ordered Sn0.5Ge0.5O2 (R-3m, rhombohedral), keeping the SnSiO4 lattice
functional: HSE06@PBE
calculated smallest direct gap: 5.114 eV

Hf6AlSiC4 (P-6m2, hexagonal)
functional: MACE-MPA-0 (machine-learned potential)
formation energy: -0.87 eV/atom

monoclinic ZrO2 (P21/c), +1.5% biaxial strain in the (001) plane
functional: PBE
longest distance from Zr to its first shell of neighbours: 2.328 Å
strain normal to the (001) plane: -1.317 %

ordered CuIn0.5Ga0.5O2 (P-3m1, trigonal)
functional: PBEsol+U
remark: doubtful
hole mass (harmonic mean over directions): 2.469 m_e

ordered Ba0.5Ca0.5TiO3 (Amm2, orthorhombic)
functional: SevenNet-l3i5 (machine-learned potential)
volume: 12.7 Å³/atom

Sr2PtO2S2 (Imm2)
functional: PBEsol
remark: doubtful
density of states within about 0.2 eV of the Fermi level: 0.160 states/eV per atom

SnZn3Se2Te2 (Pm, monoclinic)
functional: LDA
remark: doubtful: it includes the strain energy of another functional's geometry
formation energy: -0.25 eV/atom

ordered BaZr0.5Ti0.5O3 (P4/mmm, tetragonal), (001)-plane biaxial strain: +2.4%, cell clamped out of plane
functional: PBEsol
electron effective mass: 0.60 m_e

LaAlZrO5 (Amm2), at 6 GPa
functional: MS2
electron effective mass: 0.60 m_e

ordered GeZr0.5Ti0.5O4 (P2, monoclinic)
functional: PBE
electron effective mass: 1.67 m_e

Ta3SiC4 (P-43m, cubic)
functional: PBEsol
calculated band gap: 0.00 eV

chalcopyrite ZnGeP2 (I-42d), +1% uniaxial strain along [001]
functional: PBEsol
mean transverse strain: -0.312 %